| formula | case | method | remark | result |
|---|---|---|---|---|
| amorphous In-Ga-Zn-O (In:Ga:Zn = 4:1:1) | O atom (bonded to 2 In and 1 Ga at 1.88 to 2.13 Å), sample 5, generated by quenching, no defect introduced | r²SCAN | such values missed their lab check; a learned potential made the glass | ¹⁷O quadrupolar coupling constant C_Q 5.47 MHz; EFG tensor asymmetry 0.49 |
| non-crystalline In-Zn oxide of metal composition In:Zn = 1:5 | O atom (bonded to 4 Zn; 3.70 Å from the defect) at interstitial H (charge -1; as a hydroxyl; nearest metals Zn at 2.5 Å, Zn at 2.6 Å, Zn at 2.6 Å, Zn at 2.7 Å and In at 2.7 Å) | HSE06 on r²SCAN geometries | such values missed their lab check; a learned potential made the glass; it may ionize in a larger cell; metals trap two of the electrons, and in HSE06 such forms are almost never as stable as charge +1; includes a lasting rearrangement of the glass | ¹⁷O quadrupolar coupling constant C_Q -1.98 MHz |
| amorphous Ga-Zn oxide (Ga:Zn = 2:1) | O atom (bonded to 2 Ga; 2.69 Å from the defect) at an O vacancy with one H 2.8 Å away (charge -1; as H on metal; the missing O was bonded to 2 Ga and 1 Zn; the metals nearest to the vacant site are Ga at 1.5 Å, Ga at 1.5 Å, Zn at 2.6 Å, Ga at 3.5 Å and Zn at 3.5 Å) | HSE06 on r²SCAN geometries | such values missed their lab check; a learned potential made the glass; metals trap two of the electrons; the sign means little, as η is near 1 | ¹⁷O quadrupolar coupling constant C_Q -5.41 MHz |
| amorphous In-Ga-Zn oxide (In:Ga:Zn = 2:1:3) | O atom (bonded to 2 Ga and 2 Zn at 1.81 to 2.20 Å), defect-free, quenched sample 4 | r²SCAN | such values missed their lab check; a learned potential made the glass | ¹⁷O quadrupolar coupling constant C_Q 3.72 MHz; EFG tensor asymmetry 0.58 |
| non-crystalline In-Ga oxide of metal composition In:Ga = 2:1 | O atom (bonded to 2 In and 2 Ga; 3.51 Å from the defect) at an O vacancy (charge 0; the missing O was bonded to 4 In; nearest metals In at 1.8 Å, In at 1.9 Å, In at 2.4 Å, In at 2.5 Å and Ga at 3.5 Å) | LAK on r²SCAN geometries | such values missed their lab check; a learned potential made the glass; the sign means little, as η is near 1 | ¹⁷O quadrupolar coupling constant C_Q -2.85 MHz |
| amorphous In-Ga-Zn-O (In:Ga:Zn = 1:1:4) | O atom (bonded to 4 Zn; 2.74 Å from the defect) at an O vacancy with one H 2.9 Å away (charge -1; as H on metal; the missing O was bonded to 4 Zn; the metals nearest to the vacant site are Zn at 1.1 Å, Zn at 1.6 Å, Zn at 2.2 Å, Zn at 3.2 Å and Zn at 3.3 Å) | HSE06 on r²SCAN geometries | such values missed their lab check; a learned potential made the glass; metals trap two of the electrons, and in HSE06 such forms are almost never as stable as charge +1; includes a lasting rearrangement of the glass | ¹⁷O quadrupolar coupling constant C_Q 3.43 MHz |
| amorphous In-Ga-Zn-O (In:Ga:Zn = 2:1:2) | O atom (bonded to 1 In, 1 Ga and 1 Zn; 3.73 Å from the defect) at an O vacancy (charge +2; the missing O was bonded to 1 In, 1 Ga and 2 Zn; nearest metals Ga at 2.1 Å, Zn at 2.4 Å, In at 2.6 Å, Zn at 2.8 Å and In at 3.1 Å) | r²SCAN | such values missed their lab check; a learned potential made the glass; includes a lasting rearrangement of the glass; the sign means little, as η is near 1 | ¹⁷O quadrupolar coupling constant C_Q -4.38 MHz; EFG tensor asymmetry 0.97 |
| non-crystalline Ga-Zn oxide of metal composition Ga:Zn = 1:2 | O atom (bonded to 4 Zn; 3.01 Å from the defect) at interstitial H (charge -1; as a hydroxyl; nearest metals Zn at 2.2 Å, Zn at 2.4 Å, Zn at 2.5 Å, Zn at 2.6 Å and Zn at 2.7 Å) | HSE06 on r²SCAN geometries | such values missed their lab check; a learned potential made the glass; metals trap two of the electrons, and in HSE06 such forms are almost never as stable as charge +1; includes a lasting rearrangement of the glass; the sign means little, as η is near 1 | ¹⁷O quadrupolar coupling constant C_Q -1.95 MHz |
| non-crystalline In-Ga oxide of metal composition In:Ga = 3:1 | O atom (bonded to 4 In; 3.46 Å from the defect) at an O vacancy (charge +2; the missing O was bonded to 2 In and 2 Ga; nearest metals Ga at 2.0 Å, Ga at 2.1 Å, In at 2.6 Å, In at 2.7 Å and In at 3.6 Å) | HSE06 on r²SCAN geometries | such values missed their lab check; a learned potential made the glass | ¹⁷O quadrupolar coupling constant C_Q -1.68 MHz |
| non-crystalline Ga-Zn oxide of metal composition Ga:Zn = 1:1 | O atom (bonded to 1 Ga and 2 Zn; 3.89 Å from the defect) at an O vacancy holding two H (charge +2; as one H on metal and a hydroxyl; the missing O was bonded to 2 Ga and 1 Zn; nearest metals Ga at 1.9 Å, Ga at 1.9 Å, Ga at 3.5 Å, Zn at 3.8 Å and Ga at 3.8 Å) | HSE06 on r²SCAN geometries | such values missed their lab check; a learned potential made the glass; includes a lasting rearrangement of the glass | ¹⁷O quadrupolar coupling constant C_Q 5.86 MHz |
| amorphous In-Ga-Zn oxide (In:Ga:Zn = 3:2:1) | O atom (bonded to 1 In, 1 Ga and 1 Zn; 2.87 Å from the defect) at interstitial H (charge -1; as H on metal; nearest metals Zn at 1.7 Å, In at 1.8 Å, In at 2.6 Å, In at 3.3 Å and Ga at 3.7 Å) | r²SCAN | such values missed their lab check; a learned potential made the glass; usually not the lowest form at this charge | ¹⁷O quadrupolar coupling constant C_Q 4.99 MHz; EFG tensor asymmetry 0.03 |
| amorphous In-Ga-Zn-O (In:Ga:Zn = 1:2:1) | O atom (bonded to 3 In and 1 Ga; 3.71 Å from the defect) at an O vacancy with one H 3.9 Å away (charge -1; as H on metal; the missing O was bonded to 1 In and 2 Ga; the metals nearest to the vacant site are In at 1.4 Å, Ga at 1.7 Å, Zn at 2.2 Å, Ga at 2.8 Å and Zn at 3.6 Å) | r²SCAN | such values missed their lab check; a learned potential made the glass; metals trap two of the electrons, and in HSE06 such forms are almost never as stable as charge +1; the sign means little, as η is near 1 | ¹⁷O quadrupolar coupling constant C_Q 2.24 MHz; EFG tensor asymmetry 0.96 |